Calculated properties

elementary step CHCHCHCHCH* → CHCHCH* + C₂H₂* on Si-terminated RhSi(011) in the MnP structure (b < a < c setting) by harmonic transition-state theory on optB88-vdW//rev-vdW-DF2 (remark: the same calculation in rev-vdW-DF2 missed its lab check on barriers) → log10(kf/s⁻¹) at 200 °C 1.6, log10(kf/s⁻¹) at 300 °C 3.7, log10(kf/s⁻¹) at 400 °C 5.2, log₁₀(k_−1/s⁻¹), reverse step, per site with θ = 1 for each reacting adsorbate, T = 300 °C 1.5
loss of one F atom from adsorbed Al(CH₃)F to the Rh(111) surface, leaving Al(CH₃)* and F* by harmonic transition-state theory on RPBE//rev-vdW-DF2 → log10(kf/s⁻¹) at 200 °C -0.2, log10(kf/s⁻¹) at 300 °C 2.3, log10(kf/s⁻¹) at 400 °C 4.0, log₁₀(k_−1/s⁻¹), reverse step, per site with θ = 1 for each reacting adsorbate, T = 300 °C 12.7
loss of one Cl atom from adsorbed AlHCl₂ to the Mo(110) surface, leaving AlHCl* and Cl* by harmonic transition-state theory on RPBE//rev-vdW-DF2 (remark: no saddle was found on the path) → log10(kf/s⁻¹) at 200 °C 13.0, log10(kf/s⁻¹) at 300 °C 13.1, log10(kf/s⁻¹) at 400 °C 13.1, log₁₀(k_−1/s⁻¹), reverse step, per site with θ = 1 for each reacting adsorbate, T = 300 °C 6.0, reactive sticking coefficient at 300 °C (log10) 0.0
loss of one H atom from adsorbed HCHO to the Ni(111) surface, leaving HCO* and H* by harmonic transition-state theory on RPBE//rev-vdW-DF2 → log10(kf/s⁻¹) at 200 °C 10.9, log10(kf/s⁻¹) at 300 °C 11.3, log10(kf/s⁻¹) at 400 °C 11.6, log₁₀(k_−1/s⁻¹), reverse step, per site with θ = 1 for each reacting adsorbate, T = 300 °C 7.0, reactive sticking coefficient at 300 °C (log10) -4.3
the reaction Ni(tmeda)Cl2* + SiH3* → Ni(tmeda)Cl* + SiH3Cl* on Si-terminated NiSi2(111), tmeda: tetramethylethylenediamine by harmonic transition-state theory on RPBE//rev-vdW-DF2 (remark: the path may rise further; only an estimate, as no saddle converged; further bonds break past the saddle) → log10 of the forward rate coefficient in s⁻¹ per surface site at 200 °C, for unit coverages of the reactants 2.4, log10 of the forward rate coefficient in s⁻¹ per surface site at 300 °C, for unit coverages of the reactants 4.0, log10 of the forward rate coefficient in s⁻¹ per surface site at 400 °C, for unit coverages of the reactants 5.1, log₁₀(k_−1/s⁻¹), reverse step, per site with θ = 1 for each reacting adsorbate, T = 300 °C -1.7
reaction HCl* → Cl* + H* on Si-terminated CoSi2(111) precovered with 16.1 Si per nm², surface cell area 1.12 nm² by harmonic transition-state theory on RPBE//rev-vdW-DF2 → log10(kf/s⁻¹) at 200 °C 8.4, log10(kf/s⁻¹) at 300 °C 9.0, log10(kf/s⁻¹) at 400 °C 9.4, log₁₀(k_−1/s⁻¹), reverse step, per site with θ = 1 for each reacting adsorbate, T = 300 °C -1.1, reactive sticking coefficient at 300 °C (log10) -5.7
reaction Ru(C2H5)Cp(CO)2* → Ru(cyclo[CCHCHCHCH])(C2H5)(CO)2* + H* on Ru(0001) precovered with 10.1 H per nm², surface cell area 1.59 nm² by harmonic transition-state theory on RPBE//rev-vdW-DF2 (remark: the search may have missed a lower arrangement of the layer; may be too fast, as any rise to the separated fragments isn't counted) → log10(kf/s⁻¹) at 200 °C 5.5, log10(kf/s⁻¹) at 300 °C 6.7, log10(kf/s⁻¹) at 400 °C 7.6, log10 of the reactive uptake coefficient at 300 °C, excluding site blocking by the layer -12.7
reaction SiN(C(CH3)(NCH3))(CH3)* → Me-amd* + Si* on Ni-terminated δ-Ni2Si(100) (axes b < a < c), Me-amd: N,N'-dimethylacetamidinate by harmonic transition-state theory on r2SCAN+rVV10//rev-vdW-DF2 (remark: the same calculation in rev-vdW-DF2 missed its lab check on barriers; the surface itself rearranges) → log10(kf/s⁻¹) at 200 °C 6.0, log10(kf/s⁻¹) at 300 °C 7.1, log10(kf/s⁻¹) at 400 °C 7.9, log₁₀(k_−1/s⁻¹), reverse step, per site with θ = 1 for each reacting adsorbate, T = 300 °C 8.8